{"compound": "Mo4Rh5Zn", "space_group": "P4/mmm", "system": "(110) surface, 3.9 Å film", "method": "HSEsol", "calculated band gap [eV]": 0.00}
{"compound": "Sn2PtS6", "space_group": "C2/m", "system": "sheet, 1 layer", "method": "HSE06+D3", "EA [eV]": 4.52}
{"compound": "PtSi₂Zr₂", "space_group": "Immm", "system": "(100) slab, film 7.6 angstroms in thickness", "method": "HSE06", "calculated band gap [eV]": 0.00}
{"compound": "antiperovskite Co₄N", "system": "Cl dopant on a N site, 1 out of 8", "method": "PBEsol+DMFT", "largest local d moment surviving at long times in the paramagnet [μ_B]": 1.629, "largest equal-time local magnetic moment of any d shell [μ_B]": 1.896}
{"compound": "AlCr₃FeMgO₈", "space_group": "R3m", "method": "TM", "remark": "not the ground state", "DOS near E_F (about ±0.4 eV) [states/eV per atom]": 0.197, "DOS spin polarization near E_F [%]": -98.60, "largest single-site spin moment (m_max) [μ_B]": 3.548}
{"compound": "rock-salt PbSe", "system": "Ta dopant on a Pb site, 1 out of 16", "method": "rev-vdW-DF2", "remark": "doubtful: the moment doesn't fit the electron count, so bands are partly filled on this k-mesh", "net spin magnetisation per cell [μ_B]": 2.005, "largest single-site spin moment (m_max) [μ_B]": 0.989}
{"compound": "GaLa₃MnSe₇", "space_group": "P6₃", "system": "Cl dopant on a Se site (site 2 of 3), 1 out of 28", "method": "LDA", "remark": "not the ground state; doubtful: it includes the strain energy of another functional's geometry", "substitution energy E_sub [eV]": -0.57}
{"compound": "Ge₂Mo", "space_group": "P6₂22", "system": "(0001) slab, film 11.2 angstroms in thickness", "method": "MS0", "remark": "doubtful: it includes the strain energy of another functional's geometry", "specific surface energy [J/m^2]": 1.62}
{"compound": "Al₂SeSi", "space_group": "I4̄2d", "system": "As dopant on a Si site, 1 out of 8", "method": "GGA-PBEsol", "substitution energy E_sub [eV]": -0.44}
{"compound": "IrMgO₄", "space_group": "P2₁/c", "system": "(001) slab, film 5.0 angstroms in thickness", "method": "GGA-PBEsol", "work function φ [eV]": 5.73}
{"compound": "NbS₆Se₂W₃", "space_group": "P3m1", "system": "neutral W vacancy (site 3 of 3), 48-atom cell, chemical potentials of the pure elements", "method": "r2SCAN-L", "remark": "doubtful: it includes the strain energy of another functional's geometry", "defect formation energy [eV]": 4.98}
{"compound": "FrLiPo", "space_group": "P4/nmm", "system": "neutral Cu interstitial, 24 atoms/cell", "method": "RS-DDH", "remark": "doubtful: the moment doesn't fit the electron count, so bands are partly filled on this k-mesh", "calculated widest DOS gap near the Fermi level E_F [eV]": 0.412, "calculated E_LUMO − E_HOMO [eV]": 0.000, "net spin magnetisation per cell [μ_B]": 0.750, "largest single-site spin moment (m_max) [μ_B]": 0.373}
{"compound": "AuCu₃Sn₄Sr₂", "space_group": "P4̄m2", "system": "neutral Sr vacancy, 30-atom cell, chemical potentials of the pure elements", "method": "GGA-PBEsol", "defect formation energy [eV]": 3.37}
{"compound": "Hf2TiOs", "space_group": "P4/mmm", "method": "SCAN", "DOS near E_F (about ±0.4 eV) [states/eV per atom]": 1.055}
{"compound": "Pb₃S₅Zn₂", "space_group": "C2/m", "method": "rev-vdW-DF2", "conduction-band effective mass [mₑ]": 0.20}
{"compound": "BaNiGa2", "space_group": "R-3m", "system": "(11-20) surface, 8.3 Å film", "method": "r²SCAN", "work function φ [eV]": 2.98}
{"compound": "Cd₃MgS₂Te₂", "space_group": "Cm", "system": "(010) slab, film 8.7 angstroms in thickness", "method": "GGA-PBEsol", "valence band maximum below the vacuum level [eV]": 5.71}
{"compound": "Cu₅Pd₆Ta", "system": "(010) film, t_film ≈ 12 Å, surface ∥ parent {110}_tet, Au replacing the outermost Cu", "method": "GGA-PBEsol", "work function φ [eV]": 5.03}
{"compound": "AlCu₂InSe₄", "space_group": "I4̄2m", "system": "(100) slab, film 11.3 angstroms in thickness", "method": "GGA-PBEsol", "mean nearest-neighbor separation [angstrom]": 2.400, "film thickness (nucleus to nucleus) [angstrom]": 11.05, "minimum nearest-neighbour distance [angstrom]": 2.296}
{"compound": "Al₃Nb₂", "space_group": "C2/m", "system": "(100) slab, film 10.4 angstroms in thickness", "method": "LDA", "remark": "doubtful: it includes the strain energy of another functional's geometry", "specific surface energy [J/m^2]": 1.99}
{"compound": "ZrTiGe4O12", "space_group": "C2", "system": "neutral Ti interstitial, 36-atom cell", "method": "r²SCAN", "largest single-site spin moment (m_max) [μ_B]": 0.713}
{"compound": "SnZr₂", "space_group": "I4/mcm", "system": "neutral B interstitial, supercell size: 24 atoms, chemical potential limit: Zr-rich", "method": "LDA", "remark": "doubtful: it includes the strain energy of another functional's geometry", "defect formation energy [eV]": 0.70}
{"compound": "BaLa₂S₅Zn", "space_group": "I4/mcm", "system": "Hf dopant on a La site, 1 out of 8", "method": "GGA-PBEsol", "unit cell dimension a [angstrom]": 7.811, "length of lattice vector c [angstrom]": 13.44, "mean dopant–neighbour distance over the 8 closest atoms [angstrom]": 2.756, "volume change per atom [%]": -2.212}
{"compound": "CdMgTe₄Zn₂", "space_group": "Pm", "system": "As dopant on a Te site (next to 1 Cd, 2 Mg and 1 Zn), As doping level: 25%", "method": "LDA", "calculated widest DOS gap near the Fermi level E_F [eV]": 0.834, "calculated E_LUMO − E_HOMO [eV]": 0.000}